DFT results

According to LDA, PbAl₂TiO₆ (C2/c) has a calculated widest gap near the Fermi level of 3.402 eV and a calculated gap between filled and empty levels of 3.402 eV.
According to HSE06, Rh incorporated on the Co sublattice in Mo₂Ir₃Co₃ (P6̄m2) (1 in 9) has a density of states within about 0.4 eV of the Fermi level of 0.363 states/eV per atom, a spin polarisation near the Fermi level of 0.44 %, a net spin moment of the cell of 12.79 μB and a largest spin moment on one atom of 2.072 μB.
According to r2SCAN, a neutral V vacancy (next to 2 Ni and 6 V) in V7Ni (Im-3m) (32-atom cell) has a mean outward shift of the defect site's first shell of neighbours of -0.058 Å and a largest shift of a host atom of 0.079 Å.
According to LDA, Ru₂PtAl₃ (Cmmm) has a density of states within about 0.4 eV of the Fermi level of 0.372 states/eV per atom.
According to r2SCAN+D3(BJ)-ATM, Bi incorporated on the Ti sublattice (site 2 of 3) in Ti₁₀Ga₆N (P3̄1m) (1 in 20) has a substitution energy of 2.15 eV.
According to LDA, the neutral Si vacancy in La₂Co₂Si (R3̄m) (35-atom cell, from the pure elements) (remark: doubtful: it includes the strain energy of another functional's geometry) has a formation energy of 3.95 eV.
At the SevenNet-l3i5 (machine-learned potential) level, Ru3RhAl8 (Immm) shows a bulk modulus of 143 GPa.
According to r2SCAN-L, the (110) surface of YMn4Si2 (Cmmm) (14.7 Å film) (remark: doubtful: it includes the strain energy of another functional's geometry) has a surface energy of 2.45 J/m2.
At the LDA level, a sheet of ZrS₃ (P2₁/m) (2 layers) shows a cleavage energy of 0.25 J/m2.
According to r2SCAN, ordered Ge₀.₅Si₀.₅O₂ (P2₁/c) has a shortest distance between two atoms of 1.755 Å.
According to vdW-DF3-opt2, C₁₄N₂H₆SeS (P1) has a volume of 11.1 Å³/atom.
According to HSE06, O incorporated on the H sublattice in a sheet of LuHCl (1 in 8) (remark: doubtful) has a work function of 3.82 eV.
At the r2SCAN+rVV10 level, the neutral Se vacancy (site 3 of 4) in NbWMo₂Se₈ (Imm2) (24-atom cell) shows a density of states within about 0.4 eV of the Fermi level of 0.338 states/eV per atom.
At the HSE06 level, the (110) SrH₄N₂ surface (I4₁/amd) (7.7 Å film) shows a distance between the film's outermost nuclei of 7.668 Å and a shortest distance between two atoms of 1.018 Å.
At the HSE06 level, K₄SnPbSe₂Te₂ (Pm) shows a hole mass (harmonic mean over directions) of 0.540 m_e and an energy of mixing from K2PbSeTe and K2SnSeTe in the P21/m structure of -0.760 meV/atom.
At the r2SCAN level, the neutral Cu vacancy in Cu₂Cr₃SbSe₈ (R3̄m) (28-atom cell) shows a density of states within about 0.4 eV of the Fermi level of 0.354 states/eV per atom, a spin polarisation near the Fermi level of 25.71 %, a net spin moment of the cell of 16.68 μB and a largest spin moment on one atom of 3.002 μB.
At the HSE06 level, O substituting for N (site 2 of 6) in Hf6ZrCN6 (Cm) (1 in 18) shows a substitution energy of -0.90 eV.
According to OFR2, neutral interstitial O in InAl₂AsSb₂ (P1) (48-atom cell, from the pure elements) (remark: doubtful: it includes the strain energy of another functional's geometry) has a formation energy of -1.64 eV.
At the PBEsol level, FeCo2Ni2 (I4mm) shows a lowest optical phonon at the zone centre (negative if imaginary) of 128.7 cm⁻¹.
According to PBEsol, Sr₂ZnO₃ (C2/c) has a volume of 14.8 Å³/atom.
At the HSE06 level, a neutral H vacancy (9-fold site) in ErH3 (P-3c1) (24-atom cell) shows a net spin moment of the cell of 18.99 μB and a largest spin moment on one atom of 2.988 μB.
At the LDA level, Si substituting for Ge (4-fold site) in Ca2CuZn4Ge3 (C222) (1 in 9) (remark: doubtful: it includes the strain energy of another functional's geometry) shows a substitution energy of 0.08 eV.
According to MACE-MPA-0 (machine-learned potential), the (100) CrCo₅ surface (C2/m) (14.7 Å film) has a surface energy of 2.59 J/m2.
At the HSE06 level, the (112̄0) Y₂CN₂O₂ surface (P3̄m1) (7.4 Å film) shows a surface energy of 1.00 J/m2.
According to r2SCAN, Mg₄LaZn₈ (C2/m) has a density of states within about 0.4 eV of the Fermi level of 0.271 states/eV per atom.
According to LDA, Ca4PdAg (P4/mcc) has a volume of 26.4 Å³/atom.
According to r2SCAN, the (001) surface of Ir2Ni (Pnma) (3.9 Å film) has a magnetic moment of 0.57 μB/atom.
At the r2SCAN level, the (010) Sc₆Cu₅Zn surface (Cmmm) (6.8 Å film) shows a mean distance to the nearest neighbour of 2.730 Å, a distance between the film's outermost nuclei of 4.634 Å and a shortest distance between two atoms of 2.644 Å.
According to r2SCAN, the (10-11) surface of BaZn2Bi2 (P-3m1) (7.2 Å film) has a mean distance to the nearest neighbour of 2.850 Å, a distance between the film's outermost nuclei of 4.239 Å and a shortest distance between two atoms of 2.647 Å.
According to WC, a neutral Ti-on-Ru antisite in Ti2RuZn (P4/mmm) (32-atom cell, from the pure elements) (remark: doubtful: it includes the strain energy of another functional's geometry) has a formation energy of 1.63 eV.
According to LDA, Ba₃OsRu₂Rh₃P₆ (F222) (remark: doubtful: it includes the strain energy of another functional's geometry) has a formation energy of -1.00 eV/atom.
According to HSE06+D3, PbMn₂I₆ (C2/m) has a magnetic moment of 1.11 μB/atom.